Calculated properties

## Ru₂CoNiAl₄ [Immm]
HSE06 hybrid DFT results
remark: doubtful: it includes the strain energy of another functional's geometry
relative energy taking the P4/mmm atomic ordering with 100% unlike-species pairs as zero: 7.134 meV atom⁻¹

## Rh₄CuZnGa₂ [P4/mmm], ordered P4/mmm structure with 67% unlike-atom pairs
vdW-DF-C09 results
remark: doubtful: it includes the strain energy of another functional's geometry
relative energy taking the P4/mmm atomic ordering with 100% unlike-species pairs as zero: 18.64 meV atom⁻¹

## Nb₂Co₄AlGa [P4/mmm], ordered P4/mmm structure with 33% unlike-atom pairs
PET-OMat-S (machine-learned potential) results
relative energy taking the P4/mmm atomic ordering with 100% unlike-species pairs as zero: 85.15 meV atom⁻¹